Calculated properties

## Hf₀.₅Zr₀.₅O₂:(Ba,Ta) in the polar Pca2₁ phase, on 3.12% and 6.25% of cation sites respectively, cell and ions relaxed to zero stress, single Zr₁₅Hf₁₄Ta₂BaO₆₄ SQS cell
LDA results
remark: not checked against measurements
mean electronic dielectric constant: 5.40

## gaseous Ti(iPr)(OMe)3, name: isopropyltrimethoxotitanium
G0W0@ωB97X-D3(BJ)//ωB97X-D3(BJ) results
remark: not checked against measurements
binding energy of occupied level 1, counted from the highest, with levels of like energy grouped: 8.4 eV
binding energy of occupied level 2, counted from the highest, with levels of like energy grouped: 10.3 eV
binding energy of occupied level 3, counted from the highest, with levels of like energy grouped: 10.6 eV
binding energy of occupied level 4, counted from the highest, with levels of like energy grouped: 11.1 eV
binding energy of occupied level 5, counted from the highest, with levels of like energy grouped: 11.8 eV
binding energy of occupied level 6, counted from the highest, with levels of like energy grouped: 13.3 eV

## orthorhombic (Pca2_1) Hf₀.₅Zr₀.₅O₂(001) ferroelectric capacitor with Ta-terminated TaN(111) electrodes at zero bias, abrupt monodomain MFM stack, ordered alloy of 10 cation layers, rs-TaN strained to the ferroelectric's lattice, P with respect to cubic fluorite
PBEsol on r2SCAN+rVV10 geometries results
remark: not checked against measurements; an electrode reconstructed
through-thickness electric field in the film (positive along P, negative against it): 3.1 MV/cm

## Si₂CN₄ (silicon carbodiimide nitride) in #41, point defect Ga_{C}
r2SCAN with HSE06 band edges results
remark: a further charge may be stable; the carriers may be the host's own; a charge may not be stable; this method missed its lab check
lower limit of the stable charge states: -3 e